compound & case & method & remark & result \\
\hline
uncovered amorphous Al$_{2}$O$_{3}$ surface & one impact of a neutral 25 eV Ar atom, incident along the normal, aimed at a point 0.1 Å from the middle of the widest gap between the top atoms, on a line that passes 0.60 Å from O 1.6 Å below the top and 1.78 Å from Al 1.7 Å below the top, slab at 0 K, depths below the host's highest atom, negative above it & r2SCAN molecular dynamics & one trajectory, not a mean; a learned potential made the glass & depth of the projectile at t = 1.2 fs -1.72 angstrom; depth of the projectile at t = 7.1 fs -1.07 angstrom; depth of the projectile at t = 13.1 fs -0.42 angstrom; depth of the projectile at t = 19.6 fs 0.21 angstrom; depth of the projectile at t = 21.2 fs 0.34 angstrom; depth of the projectile at t = 29.7 fs 0.84 angstrom \\
clean Si(100)-p(2×2) with buckled dimers & one impact of a neutral 25 eV Ar atom, incident at 75° from the normal, on a line that passes 0.90 Å from Si at the top and 1.96 Å from Si 0.7 Å below the top, slab at 0 K, depths below the host's highest atom, negative above it & r2SCAN molecular dynamics & one trajectory, not a mean & depth of the projectile at t = 36.9 fs -2.29 angstrom; depth of the projectile at t = 42.9 fs -2.17 angstrom; depth of the projectile at t = 66.8 fs -1.72 angstrom; depth of the projectile at t = 86.7 fs -1.55 angstrom; depth of the projectile at t = 92.1 fs -1.61 angstrom; depth of the projectile at t = 125.5 fs -2.41 angstrom \\
bare W(100) & one impact of a neutral 25 eV He atom, incident along the normal, on a line that passes 1.86 Å from W at the top and 1.99 Å from W at the top, slab at 0 K, depths below the host's highest atom, negative above it & r2SCAN molecular dynamics & one trajectory, not a mean & depth of the projectile at t = 12.4 fs 0.89 angstrom; depth of the projectile at t = 14.9 fs 1.31 angstrom; depth of the projectile at t = 28.4 fs 3.91 angstrom; depth of the projectile at t = 50.9 fs 4.13 angstrom; depth of the projectile at t = 125.9 fs 6.77 angstrom; depth of the projectile at t = 276.3 fs 5.84 angstrom \\